HSE06 with spin-orbit coupling run on CsPbF3 (Amm2) finished: fraction of the CBM spin texture along a single axis (HSE06) = 91 %, CBM spin splitting (HSE06) = 387 meV, E_g (HSE06+SOC) = 3.47 eV, HSE06 VB-edge uniaxial spin fraction = 54 %, valence-band-edge spin splitting calculated with HSE06 = 42 meV, HSE06 linear spin-splitting constant α_VBM = 0.52 eV Å
HSE06 with spin-orbit coupling run on Bi3PTe2Br2 (R3m) finished: fraction of the CBM spin texture along a single axis (HSE06) = 50 %, CBM spin splitting (HSE06) = 245 meV, E_g (HSE06+SOC) = 0.07 eV, valence-band-edge spin splitting calculated with HSE06 = 209 meV, HSE06 linear spin-splitting constant α_CBM = 3.30 eV Å, HSE06 overall share of conduction-band-edge spins along a single axis = 50 %
HSE06 with spin-orbit coupling run on Pb3AsF3 (P3m1) finished: fraction of the CBM spin texture along a single axis (HSE06) = 99 %, CBM spin splitting (HSE06) = 115 meV, E_g (HSE06+SOC) = 0.41 eV, HSE06 VB-edge uniaxial spin fraction = 50 %, valence-band-edge spin splitting calculated with HSE06 = 28 meV, HSE06 linear spin-splitting constant α_VBM = 0.67 eV Å
HSE06 with spin-orbit coupling run on CaHfO3 (R3c) finished: fraction of the CBM spin texture along a single axis (HSE06) = 50 %, CBM spin splitting (HSE06) = 31 meV, E_g (HSE06+SOC) = 6.35 eV, valence-band-edge spin splitting calculated with HSE06 = 54 meV, CBM Rashba splitting coefficient calculated with HSE06 = 0.32 eV Å, HSE06 overall share of conduction-band-edge spins along a single axis = 50 %